Computed values

| formula | symmetry | case | theory | remark | result |
|---|---|---|---|---|---|
| cubic Hf3Zn3N | Fd-3m, No. 227 | - | optB88-vdW | doubtful: the average over energy may be far from the value at the Fermi level itself, and can even change the other way | density of states within about 0.4 eV of the Fermi energy 0.597 states/eV per atom |
| BaAuGa2 | - | (001) film, about 14 Å thick (on the ordered crystal's own axes) | MS-B86bl | - | density of states within about 0.2 eV of the Fermi energy 0.533 states/eV per atom |
| cubic MgCr2Te4 | Fd-3m, No. 227 | neutral Cu at an interstitial site, 28-atom cell | DFT (r2SCAN) | - | max. displacement of host atoms 0.101 angstrom |
| rhombohedral Zr4NbN5 | R-3m, No. 166 | neutral Zr-site vacancy (site 1 of 2), 30-atom cell, from the pure elements | PET-OMat-S (machine-learned potential) | - | E_form 2.56 eV |
| wurtzite InSb | - | Pd at the In position, 25% Pd | hybrid DFT (HSE06) | - | theoretical energy of the lowest unoccupied state relative to the highest occupied state 0.000 eV |
| Mg25Sn2Te27 | Cm | close pair | hybrid DFT (HSE06) | - | d_min(Sn–Sn) 4.509 angstrom |
| monoclinic ZnN6 | C2, No. 5 | P at the Zn position, 12.5% P | mBEEF | - | theoretical largest gap near EF 1.205 eV; theoretical energy of the lowest unoccupied state relative to the highest occupied state 1.205 eV |
| rhombohedral Pd3AuBi6Sb2(0001) | R-3, No. 148 | 11.9 Å film | DFT-PBEsol | - | density of states within about 0.2 eV of the Fermi energy 0.549 states/eV per atom |
| rhombohedral NaNbO3 | R3c, No. 161 | Pb at the Na position, 1 in 8 | SevenNet-0 (machine-learned potential) | - | ΔE_sub 1.78 eV |
| monoclinic In5Ga2Sn4 | C2/m, No. 12 | Ge at the Sn position (8-fold site), 1 in 12 | MS-B86bl | - | density of states within about 0.4 eV of the Fermi energy 0.457 states/eV per atom |
| CoPtNiSi3 | R3m | - | hybrid DFT (HSE06) | - | density of states within about 0.4 eV of the Fermi energy 0.358 states/eV per atom |
| tetragonal Mg5La2Y(110) | I4/mmm, No. 139 | 7.7 Å film | hybrid DFT (HSE06) | - | theoretical band gap 0.00 eV |
| orthorhombic RhCu5(100) | Cmmm, No. 65 | 7.3 Å film | DFT (r2SCAN) | - | average distance from each atom to its closest neighbor 2.493 angstrom; film thickness (nucleus to nucleus) 5.490 angstrom; shortest nearest-neighbor distance 2.473 angstrom |
| monoclinic SnSb2Te4 | C2/m, No. 12 | - | TASK | - | theoretical band gap 0.57 eV |
| hexagonal ScNi2Al3 | P6_3/mmc, No. 194 | Zn at the Ni position, 1 in 16 | r2SCAN-L | - | density of states within about 0.4 eV of the Fermi energy 0.422 states/eV per atom |
| rhombohedral MgPb3S4(11-20) | R-3m, No. 166 | 6.1 Å film | hybrid DFT (HSE06) | - | E_vac − E_VBM 5.00 eV |